First-principles data

compound & symmetry & case & method & remark & result \\
\hline
diamond-cubic germanium & Fd-3m & P–Bi complex (P_Ge–Bi_Ge), in its lowest form at each charge & DD-r²SCAN & - & minimum principal component of the elastic dipole tensor for q = 0 (positive = expansive) 3.4 eV; middle principal value of the elastic dipole tensor Pij at q = 0 (positive = expands the crystal) 3.4 eV; maximum eigenvalue of the elastic dipole tensor Pij for q = 0 (positive = expansive) 10.6 eV \\
α-alumina & R-3c & H–Ca complex (H_i–Ca_Al), in its lowest form at each charge & hybrid DFT (HSE06) & not checked against measurements & minimum principal component of the elastic dipole tensor for q = 0 (positive = expansive) 20.0 eV; middle principal value of the elastic dipole tensor Pij at q = 0 (positive = expands the crystal) 24.1 eV; maximum eigenvalue of the elastic dipole tensor Pij for q = 0 (positive = expansive) 27.8 eV \\
cubic yttrium oxide & Ia-3 & O–Si complex (O_i–Si_Y), in its lowest form at each charge & hybrid DFT (HSE06) & the pair may not be bound; not checked against measurements & lowest principal value of the force dipole tensor at defect charge q = -3, Fermi level at the top of the valence band (positive when it dilates the crystal) 3.8 eV; second-largest principal value of the elastic dipole tensor Pij at q = -3 with the Fermi level at the valence band edge (positive sign for expansion) 7.5 eV; P1 in the -3 charge state for EF = Ev (elastic dipole principal values ordered P1 ≥ P2 ≥ P3, positive for dilatation of the crystal) 18.7 eV \\
4H-silicon carbide & - & Cl–B complex (Cl_C–B_C), in its lowest form at each charge & DFT (r2SCAN) & not checked against measurements & minimum principal component of the elastic dipole tensor for q = 0 (positive = expansive) 20.4 eV; middle principal value of the elastic dipole tensor Pij at q = 0 (positive = expands the crystal) 23.2 eV; maximum eigenvalue of the elastic dipole tensor Pij for q = 0 (positive = expansive) 27.6 eV \\
monoclinic zirconia & - & Ga–C complex (Ga_Zr–C_O), in its lowest form at each charge & DFT (r2SCAN) & not checked against measurements & lowest principal value of the force dipole tensor at defect charge q = -3, Fermi level at the top of the valence band (positive when it dilates the crystal) 0.2 eV; second-largest principal value of the elastic dipole tensor Pij at q = -3 with the Fermi level at the valence band edge (positive sign for expansion) 9.3 eV; P1 in the -3 charge state for EF = Ev (elastic dipole principal values ordered P1 ≥ P2 ≥ P3, positive for dilatation of the crystal) 22.6 eV \\
low quartz (silica) & - & Na–S complex (Na_i–S_O), in its lowest form at each charge & hybrid DFT (HSE06) & depends on the cell's size; not checked against measurements & lowest principal value of the force dipole tensor at defect charge q = -1, Fermi level at the top of the valence band (positive when it dilates the crystal) 2.3 eV; second-largest principal value of the elastic dipole tensor Pij at q = -1 with the Fermi level at the valence band edge (positive sign for expansion) 7.8 eV; P1 in the -1 charge state for EF = Ev (elastic dipole principal values ordered P1 ≥ P2 ≥ P3, positive for dilatation of the crystal) 16.0 eV \\
monoclinic HfO2 & P21/c & Lu on Hf's site next to Ti on Hf's site, in its lowest form at each charge & hybrid DFT (HSE06) & the supercell may bias an open shell's anisotropy; not checked against measurements & minimum principal component of the elastic dipole tensor for q = 0 (positive = expansive) -4.0 eV; middle principal value of the elastic dipole tensor Pij at q = 0 (positive = expands the crystal) -1.0 eV; maximum eigenvalue of the elastic dipole tensor Pij for q = 0 (positive = expansive) 5.0 eV \\
wurtzite aluminum nitride & - & S–Ca complex (S_N–Ca_Al), in its lowest form at each charge & DD-r²SCAN & not checked against measurements & minimum principal component of the elastic dipole tensor for q = 0 (positive = expansive) 25.7 eV; middle principal value of the elastic dipole tensor Pij at q = 0 (positive = expands the crystal) 37.3 eV; maximum eigenvalue of the elastic dipole tensor Pij for q = 0 (positive = expansive) 37.3 eV \\
wurtzite beryllium oxide & P63mc & Li–B complex (Li_Be–B_Be), in its lowest form at each charge & HSEsol & not checked against measurements & minimum principal component of the elastic dipole tensor for q = 0 (positive = expansive) 1.0 eV; middle principal value of the elastic dipole tensor Pij at q = 0 (positive = expands the crystal) 2.0 eV; maximum eigenvalue of the elastic dipole tensor Pij for q = 0 (positive = expansive) 4.0 eV \\
wurtzite gallium nitride & P63mc & vacancy–B complex (V_Ga–B_Ga), in its lowest form at each charge & DD-r²SCAN & not checked against measurements & lowest principal value of the force dipole tensor at defect charge q = -1, Fermi level at the top of the valence band (positive when it dilates the crystal) -16.4 eV; second-largest principal value of the elastic dipole tensor Pij at q = -1 with the Fermi level at the valence band edge (positive sign for expansion) -11.6 eV; P1 in the -1 charge state for EF = Ev (elastic dipole principal values ordered P1 ≥ P2 ≥ P3, positive for dilatation of the crystal) -9.8 eV \\
zincite (zinc oxide) & - & Li–Ag complex (Li_Zn–Ag_Zn), in its lowest form at each charge & DD-r²SCAN & not checked against measurements & lowest principal value of the force dipole tensor at defect charge q = -1, Fermi level at the top of the valence band (positive when it dilates the crystal) -0.2 eV; second-largest principal value of the elastic dipole tensor Pij at q = -1 with the Fermi level at the valence band edge (positive sign for expansion) 2.0 eV; P1 in the -1 charge state for EF = Ev (elastic dipole principal values ordered P1 ≥ P2 ≥ P3, positive for dilatation of the crystal) 5.1 eV \\
alpha-quartz GeO2 & P3121 & Hf on Ge's site next to P on Ge's site, in its lowest form at each charge & DD-r²SCAN & not checked against measurements & lowest principal value of the force dipole tensor at defect charge q = +1, Fermi level at the top of the valence band (positive when it dilates the crystal) -2.0 eV; second-largest principal value of the elastic dipole tensor Pij at q = +1 with the Fermi level at the valence band edge (positive sign for expansion) 2.1 eV; P1 in the +1 charge state for EF = Ev (elastic dipole principal values ordered P1 ≥ P2 ≥ P3, positive for dilatation of the crystal) 6.2 eV \\